Computed values

PBE+D3(BJ) predicts that Fe_Al (next to 1 Al and 3 S) in Al2SeS (P-6m2) (1 out of 16) has a calculated widest band gap in the vicinity of the Fermi level of 0.348 eV and a calculated energy gap between occupied and unoccupied states of 0.000 eV. DFT-PBE gives Cd2Sn2As3P (C2) a bulk elastic modulus of 49 GPa. DFT-PBE predicts that WMoTe4 (P-6m2) (remark: doubtful: it includes the strain energy of another functional's geometry) has a heat of formation of -0.11 eV/atom. revPBE gives Mn_Ti in D019 Ti3Al (1 out of 18) (remark: doubtful: the moment doesn't fit the electron count, so bands are partly filled on this k-mesh) a calculated energy gap between occupied and unoccupied states of 0.000 eV. r2SCAN+D3(BJ) predicts that SiGeO4 (P6_3mc) has a heat of formation of -2.30 eV/atom. revPBE+D3(BJ) predicts that a (10-10)-oriented hcp La surface (9.5-Å-thick slab) (remark: doubtful: it includes the strain energy of another functional's geometry) has a specific surface energy of 1.15 J m⁻². DFT-HSE06 gives a sheet of TiS3 (P21/m) (1 layer) a calculated E_g (direct) of 1.125 eV. As measured, bulk TiS3 (P21/m) has a band gap of 1.3 eV. DFT-HSE06 predicts that BeCdHg2Zn4Se4Te4 (Fmm2) (remark: doubtful: it includes the strain energy of another functional's geometry) has an energy relative to the composition-weighted average of CdHgZn2Se2Te2 and BeHgZn2Se2Te2 in their Pmm2 forms of 4.258 meV atom⁻¹. RPBE predicts that a (11-20) surface slab of WTiC2 (~8 Å slab cut parallel to {110} of the cubic parent structure, with Hf occupying the outermost Ti sites) has a DOS within ~0.2 eV of E_F of 0.474 states/eV per atom. LAK predicts that Ta3TiSi8 (C222) has a DOS within ~0.4 eV of E_F of 0.275 states/eV per atom. rVV10 predicts that neutral V_Nb in NbWSe4 (P-6m2) (supercell size: 24 atoms) has a DOS within ~0.4 eV of E_F of 0.295 states/eV per atom. AM05 gives a two-dimensional crystal of In5AlTe6 a m_e* of 0.16 mₑ.